Computed values

At the DFT-r2SCAN level, Li-site Mn (site 1 of 2) in lithium hexafluoroplumbate [R3] (substituted fraction x = 1/8) shows a substitutional energy of 0.20 eV.
According to r²SCAN-L, Pd-site Au in La2PdAgSb4 [P-4m2] (substituted fraction x = 1/4) (remark: doubtful: it includes the strain energy of another functional's geometry) has a substitutional energy of 0.24 eV.
At the DFT (LDA) level, Sb-site As (site 2 of 3) in In5AlSb6 [P-4m2] (substituted fraction x = 1/24) (remark: doubtful: it includes the strain energy of another functional's geometry) shows a substitutional energy of -0.25 eV.
At the DFT (LDA) level, Al-site Si in Nb2CuAl3 [R-3m] (substituted fraction x = 1/12) (remark: doubtful: it includes the strain energy of another functional's geometry) shows a substitutional energy of -0.15 eV.
At the DFT-r2SCAN level, O-site H in 3R-copper aluminum oxide (substituted fraction x = 1/14) shows a substitutional energy of 6.31 eV.
According to DFT-PBEsol, Pb-site Ag in PbSn2S3 [P-3m1] (substituted fraction x = 1/4) (remark: doubtful) has a substitutional energy of 1.16 eV.
At the GAM level, Sn substituting for In (site 2 of 4) in In4AlPSb4 [Cm] (1 in 12) shows a substitutional energy of 0.50 eV.
At the BEEF-vdW level, vanadium-site Zr in 1T-vanadium diselenide [P-3m1] (substituted fraction x = 1/9) (remark: not the ground state; doubtful) shows a substitutional energy of -1.29 eV.
At the SOGGA level, Bi substituting for Se in wurtzite MgSe [P63mc] (1 in 36) (remark: doubtful: it includes the strain energy of another functional's geometry) shows a substitutional energy of 3.77 eV.
At the r²SCAN+D3(BJ)-ATM level, Hg-site Al in CuHgF5 [C2/m] (substituted fraction x = 1/4) shows a substitutional energy of -8.75 eV.
According to DFT-HSE06, Se-site Te (4-fold site) in sodium tetraselenide [I-42d] (substituted fraction x = 1/32) (remark: doubtful: it includes the strain energy of another functional's geometry) has a substitutional energy of 0.27 eV.
According to TM, C-site B in Ta3ZnC2 [P6_3/mmc] (substituted fraction x = 1/16) (remark: doubtful: it includes the strain energy of another functional's geometry) has a substitutional energy of 0.18 eV.
At the DFT-PBEsol level, P substituting for Se (6-fold site) in Y4Se3O2 [C2/m] (1 in 9) shows a substitutional energy of -0.07 eV.
At the DFT-r2SCAN level, Zn-site Sb in Zn2Ti3O8 [C2/m] (substituted fraction x = 1/4) shows a substitutional energy of 2.46 eV.
According to DFT-PBEsol, Pd-site Ag in SrPdBi2O6 [R3] (substituted fraction x = 1/4) has a substitutional energy of 1.16 eV.
At the DFT-r2SCAN level, Bi substituting for Si (site 2 of 2) in PdSi3P4 [I-42m] (1 in 12) shows a substitutional energy of 1.93 eV.